Calculated properties

AgCuF6 in R-3, no. 148, (11-20) surface plane, 5.2-Å-thick slab | DFT-HSE06 | electron affinity: 8.69 eV
YGa2ScN4 in Pmm2 | DFT-PBEsol | median optical transition energy: 5.430 eV
Al6C3N2 in R-3m, no. 166, platinum incorporated on the aluminum sublattice (PtAl) (next to 1 C and 3 N), on 1 of 24 sublattice sites | DFT-r2SCAN | unit cell dimension a: 3.269 Å | c-axis length: 40.49 Å | mean dopant–neighbour distance over the 4 closest atoms: 2.193 Å | relative change in volume per atom: 1.380 %
Rh8V3W in C2/m, no. 12 | HISS+SOC (remark: doubtful: it includes the strain energy of another functional's geometry) | alloy formation enthalpy from the I4/mmm parent compounds WRh2 and VRh2: -11.62 meV/atom
CsTe2Ti in C2/c, no. 15, (0 0 1) surface plane, 11.8-Å-thick slab | DFT-r2SCAN | electron affinity: 4.14 eV
H3ILiN in P2_1, no. 4 | PBE0 | calculated widest band gap in the vicinity of the Fermi level: 5.934 eV | calculated electronic gap between occupied and empty levels: 5.934 eV
SrRhNiSb2 in P4/nmm, (100) surface, 4.5 Å film | DFT-r2SCAN | calculated band gap: 0.00 eV
CoHf2Si2 in C2/m, no. 12, (0 1 0) surface plane, 5.8-Å-thick slab | DFT-PBEsol | surface formation energy: 2.74 J m-2
BaNi2Si in Pmmn, no. 59, (1 0 0) surface plane, 8.0-Å-thick slab | DFT-HSE06 (remark: doubtful) | density of states within about 0.2 eV of the Fermi energy: 0.376 states/eV per atom
Pt8Sb in I4/mmm, no. 139, (1 1 0) surface plane, 11.9-Å-thick slab | r2SCAN+SOC | work function φ: 5.53 eV
Cs2Se2SnTe2Zn in C2, no. 5 | r2SCAN+D3(BJ)+SOC | V/N: 35.1 Å^3/atom
B4ScV in P6/mmm, no. 191, (11-20) surface plane, 4.5-Å-thick slab | HSE12 (remark: doubtful: it includes the strain energy of another functional's geometry) | surface formation energy: 3.59 J m-2
Al3Cu in I4/mmm, no. 139, cadmium incorporated on the aluminum sublattice (CdAl) (site 1 of 2), on 1 of 24 sublattice sites | DFT-r2SCAN | unit cell dimension a: 3.903 Å | c-axis length: 7.827 Å | mean dopant–neighbour distance over the 12 closest atoms: 2.816 Å | relative change in volume per atom: 1.290 %
LiNbO3-type ZnSnO3 in R3c, B substituting for Zn, 1 in 8 | DFT-r2SCAN | unit cell dimension a: 5.235 Å | c-axis length: 14.26 Å | mean dopant–neighbour distance over the 3 closest atoms: 1.410 Å | relative change in volume per atom: 0.359 %
MoNiRu2, (100) thin film, thickness ≈ 8 Å, indexed as {11-20} in the underlying hexagonal cell, Pt substituted for the outermost Ni | DFT-HSE06 | density of states within about 0.2 eV of the Fermi energy: 0.628 states/eV per atom
ordered Hf1.5Zr0.5Co in Pmc2_1, no. 26, nickel incorporated on the cobalt sublattice (NiCo) (next to 5 Hf and 2 Zr), on 1 of 8 sublattice sites | DFT-r2SCAN | substitution energy E_sub: -0.31 eV
MoPdTi2 in P4/mmm, no. 123, hafnium incorporated on the molybdenum sublattice (HfMo), on 1 of 8 sublattice sites | DFT-r2SCAN | density of states within about 0.4 eV of the Fermi energy: 0.720 states/eV per atom
SrRhNiGa2 in I-4m2, Cu substituting for Rh, 1 in 5 | SOGGA | density of states within about 0.4 eV of the Fermi energy: 0.513 states/eV per atom
Ga2PdSrZn in I-4m2, no. 119, (1 0 0) surface plane, 8.7-Å-thick slab | BEEF-vdW | work function φ: 3.83 eV
Mg2Ge2PSb2As in C2 | DFT-HSE06 | θD^el: 277.2 K
Nb5Pd2 in I4/mmm, no. 139, (1 0 0) surface plane, 4.9-Å-thick slab | DFT-HSE06 | calculated band gap: 0.00 eV
AsSU in P4/nmm, no. 129, (0 0 1) surface plane, 7.9-Å-thick slab | rVV10 | work function φ: 4.17 eV
ordered AlSb0.75P0.25 in P-43m, no. 215, neutral aluminum self-interstitial (Al_i), 32-atom host supercell | DFT-HSE06 | calculated widest band gap in the vicinity of the Fermi level: 0.994 eV | calculated electronic gap between occupied and empty levels: 0.000 eV
GaPtS in P2_1, no. 4 | DFT-PBEsol | bulk modulus K: 133 GPa